GGA-PBEsol predicts that La4N3H3 in #10 has an energy of formation of -1.10 eV per atom.

GGA-PBE predicts that a neutral Zr vacancy (VZr) in zirconium diselenide in #29 (24-atom supercell, Se-rich conditions) (remark: doubtful: it includes the strain energy of another functional's geometry) has a defect formation energy of 1.88 eV.

GGA-PBE gives the (100) face of Co2CeSi2 in #139 (3.9 Å thin film) (remark: doubtful) a density of states within about 0.2 eV of the Fermi level of 0.592 states/eV per atom.

revPBE predicts that a thin film exposing the (110) face of CoGa (slab thickness of about 12 Å) has a density of states within about 0.2 eV of the Fermi level of 0.606 states/eV per atom.

MACE-MPA-0 (machine-learned potential) predicts that neutral Ge on the Si site (GeSi) (site 2 of 2) in ordered Ge0.75Si0.25 in #156 (32-atom supercell, Si-rich conditions) has a defect formation energy of -0.11 eV.

DFT-LDA gives the (110) face of D03 triiron silicide (3.9 Å thin film) a work function of 5.06 eV.

GGA-PBEsol gives neutral interstitial H (H_i) in Y2TeO6 in #148 (supercell size: 36 atoms) a net spin moment of the cell of 1 μB and a largest spin moment on one atom of 0.219 μB.

GGA-PBE predicts that the (100) surface of Co2NiSi6 in Immm (7.6 Å film) has a work function of 4.99 eV.

In experiments on InBr (Cmcm), the formation enthalpy is -175.3 kJ/mol (298 K). GGA-PBEsol gives indium(I) bromide in #63 an energy of formation of -0.74 eV per atom.

PBE+D3(BJ) gives a nanosheet of 1T-tantalum disulfide (layer count 3) a cleavage energy of 0.62 J/m².

PET-OMat-S (machine-learned potential) gives neutral interstitial Li (Li_i) in ScYN2 in #156 (36-atom supercell, referenced to the pure elements) a defect formation energy of 1.52 eV.

GGA-PBEsol gives the (111) face of gold (21.2 Å thin film) a mean distance to the nearest neighbour of 2.877 Å, a distance between the film's outermost nuclei of 18.84 Å and a shortest distance between two atoms of 2.874 Å.